Simulation summary

CuPtO2 (110) surface in Pmna, 6.6 Å slab by DFT (PBE) → density of states N(E) averaged over approximately EF ± 0.2 eV 0.719 states/eV per atom
Hf3C2N (001) surface in I4/mmm, 6.9 Å slab by DFT (PBEsol) → density of states N(E) averaged over approximately EF ± 0.2 eV 0.210 states/eV per atom
CsCl-type YAg (110) surface, 12.7 Å slab by DFT (PBEsol) → density of states N(E) averaged over approximately EF ± 0.2 eV 0.775 states/eV per atom
hcp cobalt (0001) surface, 7.9 Å slab by DFT-LDA → density of states N(E) averaged over approximately EF ± 0.2 eV 0.935 states/eV per atom, spin polarization near EF -63.63 %, maximum local spin moment 1.645 Bohr magnetons
Ag2Mg in Immm by DFT (r2SCAN) → density of states N(E) averaged over approximately EF ± 0.2 eV 0.275 states/eV per atom, avg. Fermi velocity vF 13.03 10⁵ m/s
IrZr2 (101) surface in I4/mcm, 4.3 Å slab by DFT-LDA → density of states N(E) averaged over approximately EF ± 0.2 eV 1.319 states/eV per atom
W2Ta in Fmmm by DFT (PBE) → density of states N(E) averaged over approximately EF ± 0.2 eV 0.460 states/eV per atom, avg. Fermi velocity vF 7.547 10⁵ m/s
Al2Ga in C2/m by DFT (PBE) → density of states N(E) averaged over approximately EF ± 0.2 eV 0.387 states/eV per atom
Al4W in I4/m by WC → density of states N(E) averaged over approximately EF ± 0.2 eV 0.518 states/eV per atom
4H-silver (0001) surface in P6_3/mmc, 16.4 Å slab by PBE+D3(BJ) → density of states N(E) averaged over approximately EF ± 0.2 eV 0.291 states/eV per atom
InBNSb in P3m1, (11-20) surface, 5.4 Å film by DFT (r2SCAN) → density of states N(E) averaged over approximately EF ± 0.2 eV 0.171 states/eV per atom
yttrium diboride, (11-20) slab, approx. thickness 12 Å, Hf instead of the outermost Y by PBE+rVV10L → density of states N(E) averaged over approximately EF ± 0.2 eV 0.457 states/eV per atom
β-tungsten monoboride in Cmcm by DFT (r2SCAN) → density of states N(E) averaged over approximately EF ± 0.2 eV 0.380 states/eV per atom, avg. Fermi velocity vF 6.942 10⁵ m/s
LiBC5 in Amm2 by RPBE → density of states N(E) averaged over approximately EF ± 0.2 eV 0.022 states/eV per atom
Si2CGe in P3m1 by DFT (PBE) → density of states N(E) averaged over approximately EF ± 0.2 eV 0.236 states/eV per atom, avg. Fermi velocity vF 4.896 10⁵ m/s
L12 FeNi3 in Pm-3m, (111) surface, 8.1 Å film by DFT (PBE) → density of states N(E) averaged over approximately EF ± 0.2 eV 0.800 states/eV per atom, maximum local spin moment 2.915 Bohr magnetons